* Br3 Mg2 P1 Sn1 (P21/m, No. 11): r2SCAN+rVV10 cell volume per atom 27.5 Å³ per atom
* Cr3Pd (Cmmm): r2SCAN meta-GGA volumetric mass density 7.72 g/cm3, cohesive energy per atom 3.61 eV per atom, electronic DOS g(EF) 0.585 per eV per atom
* rutile VO2: r2SCAN meta-GGA largest local moment 0.89 Bohr magnetons, saturation magnetisation μ_0M_s 0.40 T, magnitude of the spin polarization at the Fermi level 100 %, ferromagnetic stabilization energy relative to the lowest competing magnetic order 20 meV per magnetic atom
* Al2 Cs26 P6 Te7 (P-3, No. 147): SCAN ΔEf -0.84 eV per atom
* Cl12 Cs1 Ga3 Te8 (P1, No. 1): r2SCAN+rVV10 B0 11 GPa
* KNa3Cd2Bi2O (Immm): r2SCAN+rVV10 net spin moment 0.00 μB/atom
* Al2 O6 V3 (C2/m, No. 12), (10-1)-oriented surface: r2SCAN+U valence band maximum below the vacuum level 2.48 eV
* Be4 N3 Na1 (Cmcm, No. 63): r2SCAN meta-GGA net spin moment 0.00 μB/atom
* Ag2TeS3 (Cc): DD-r2SCANH with spin-orbit coupling excess of the smallest direct bandgap over the fundamental bandgap at the DD-r2SCANH level 0.00 eV
* NaAlGe (Pnma): HSEsol ΔEf -0.20 eV per atom
* LiHfPtAl (F-43m): r2SCAN meta-GGA cell volume per atom 15.5 Å³ per atom
* Ge3 N6 W1 (P3m1, No. 156): r2SCAN meta-GGA cell volume per atom 10.8 Å³ per atom
* Li1 O4 Re1 (P1, No. 1): r2SCAN meta-GGA theoretical bandgap 4.84 eV
* Ca9 Li2 N4 Ni2 Pd5 (Pmm2, No. 25): r2SCAN meta-GGA net spin moment 0.00 μB/atom
* Cu1 F6 Li2 (P42/mnm, No. 136): r2SCAN meta-GGA net spin moment 0.00 μB/atom
* Mn1 Si2 W4 (P21/m, No. 11): r2SCAN meta-GGA ΔEf -0.12 eV per atom
* CuInZrTe4 (Cm): r2SCAN+rVV10 volumetric mass density 6.14 g/cm3, energy relative to the most stable decomposition products 28 meV/atom, cohesive energy per atom 3.87 eV per atom, electronic DOS g(EF) 0.10 per eV per atom
* Ga2 O4 Sn1 V1 (C2/m, No. 12): r2SCAN+U+rVV10 largest local moment 1.96 Bohr magnetons, saturation magnetisation μ_0M_s 0.00 T, magnitude of the spin polarization at the Fermi level 0.00 %, ferromagnetic stabilization energy relative to the lowest competing magnetic order -142 meV per magnetic atom
* Co1 O4 Sr2 Zn1 (P21/m, No. 11): r2SCAN+U cell volume per atom 13.8 Å³ per atom
* Bi1 Co2 Ga1 O5 (Pca21, No. 29): r2SCAN+U+rVV10 largest local moment 2.46 Bohr magnetons, saturation magnetisation μ_0M_s 0.00 T, ferromagnetic stabilization energy relative to the lowest competing magnetic order -54 meV per magnetic atom
* Cu1 Mn2 (I4/mmm, No. 139): r2SCAN meta-GGA volumetric mass density 7.18 g/cm3, energy relative to the most stable decomposition products -78 meV/atom, cohesive energy per atom 3.57 eV per atom, electronic DOS g(EF) 0.26 per eV per atom
* Be2 C2 Zr1 (P-3m1, No. 164): r2SCAN meta-GGA volumetric mass density 4.70 g/cm3, energy relative to the most stable decomposition products 70 meV/atom, cohesive energy per atom 6.21 eV per atom, electronic DOS g(EF) 0.06 per eV per atom
* O9 V8 (R-3c, No. 167): r2SCAN+U volumetric mass density 5.27 g/cm3, energy relative to the most stable decomposition products 40 meV/atom
* HfSi2N4 (Cc): r2SCAN meta-GGA cell volume per atom 12.2 Å³ per atom